| formula | symmetry | system | method | remark | result |
|---|---|---|---|---|---|
| Bi on free-standing graphene with a quadruple vacancy formed by removing one C and its three nearest neighbours | - | relaxed adsorption geometry | r2SCAN+rVV10 | this method missed its lab check | distance from the sheet's mid-plane 1.52 Å |
| wurtzite AlN (10$\bar{1}$0) slab model (space group P63mc, 2 cation layers, no substrate) | - | clean surface | r2SCAN+rVV10 | not checked against measurements; it may have no barrier to the lower form; only metastable | surface stress along the cell's 3.10 Å edge (positive if tensile) -3.22 N/m; surface stress perpendicular to the cell's 3.10 Å edge (positive if tensile) -2.08 N/m; magnitude of the shear surface stress along the cell's 3.10 Å edge 0.00 N/m |
| TiN (titanium mononitride) | Fm$\bar{3}$m | freestanding (100) thin film (t = 0.85 nm), number of atomic layers N = 4 | RPBE on rescaled r2SCAN geometries | - | density of states at the Fermi level 0.641 states/(eV atom) |
| c-indium sesquioxide | - | Nb$_{In}$ center, 24d Wyckoff site with 6 oxygen neighbors, average site–O distance 2.19 Å | DD-RSH-CAM | - | distance from the Nb atom to its nearest neighbour, O (charge +2) 1.93 Å; displacement of the Nb atom from the lattice site (charge +2) 0.02 Å |
| CH$_{3}$C(C)CH* decomposition to CH$_{3}$CC* + CH* on an Al-terminated γ-TiAl(110) slab | - | - | rev-vdW-DF2 | not checked against measurements | reaction energy (each species adsorbed separately) -0.42 eV |
| gas-phase reaction ZnCl(OMe) → ZnHCl + HCHO | - | - | transition-state theory on ωB97M-V//PBE0-D3(BJ) | not checked against measurements | log10 of the high-pressure rate constant in s⁻¹ (200 °C) -4.5; log10 of the high-pressure rate constant in s⁻¹ (300 °C) -1.4; log10 of the high-pressure rate constant in s⁻¹ (400 °C) 0.8 |
| the reaction CNH* → NH* + C* on Al-terminated RuAl(100) | - | - | harmonic transition-state theory on r2SCAN+rVV10//rev-vdW-DF2 | the same calculation in rev-vdW-DF2 missed its lab check on barriers | log10 of the forward rate constant in s⁻¹ (200 °C) 0.3; log10 of the forward rate constant in s⁻¹ (300 °C) 2.6; log10 of the forward rate constant in s⁻¹ (400 °C) 4.2; log10 of the backward rate constant in s⁻¹ (300 °C, per site at unit coverages) 4.3 |
| gaseous AlH2(dmpd) | - | dmpd: 2,4-dimethylpentadienyl | ωB97X-D3(BJ) | - | dipole moment 3.09 D |
| the gas-phase dissociative ionization e⁻ + MoCl(CO)4 → MoCl(CO)3 + CO⁺ + 2 e⁻ | - | - | ωB97M-V//ωB97X-D3(BJ) | not checked against measurements | thermochemical threshold energy at 0 K 15.17 eV |
| reaction Ru(Me-amd)2(CO)2* → Ru(CH3NC(CH3)NCH2)(Me-amd)(CO)2* + H* on Ru(10-15) | - | Me-amd: N,N'-dimethylacetamidinate | rev-vdW-DF2 | DFT didn't follow the whole path | C-H distance in the transition state (breaking bond) 1.58 Å; magnitude of the transition state's imaginary frequency (rigid slab) 950 cm-1; net Bader charge on the adsorbate in the transition state -1.37 e; zero-point correction to the forward barrier -0.20 eV |
| clean (001) surface of C54-TiSi$_{2}$ | - | reaction [C4H9S]* + MoCl5 → Cl* + [C4H9S]MoCl4 at a full inhibitor layer of butanethiol (bound by BuSH → C4H9S* + H*; 5.1 per nm²), surface cell area 1.57 nm², p = 10 Pa | transition-state theory on r2SCAN+rVV10 | not checked against measurements; each molecule is taken to wait as the bound ion; from a constrained structure, not a true saddle; other bonds change too; the adsorbed precursor is ionized, so this holds only at about one per cell; the slab has a lower form; with estimated vibrations | Arrhenius activation energy of the reaction from the adsorbed state (400 °C) 1.24 eV; log10 of the prefactor of the reaction from the adsorbed state in s⁻¹ (400 °C) 10.7; log10 of the rate constant of the reaction from the adsorbed state in s⁻¹ (400 °C) 1.4 |
| SbI3 adsorbed on hydroxylated α-Al2O3(0001), with 15.3 bridging OH per nm² | - | coverage 0.73 per nm², intact | ωB97M-V//r2SCAN+rVV10 | not checked against measurements | adsorption energy (negative if bound) -1.12 eV |